DFT results

PdGeSb<sub>2</sub>S<sub>6</sub> (P-1); r2SCAN+rVV10; heat of formation -0.34 eV atom⁻¹